Calculated properties

Ba₂ZnAs₂ (Ibam, #72) was studied in r2SCAN, of the electrons alone, at long wavelengths, where its birefringence Δn equals 0.335 and its index of refraction equals 3.010.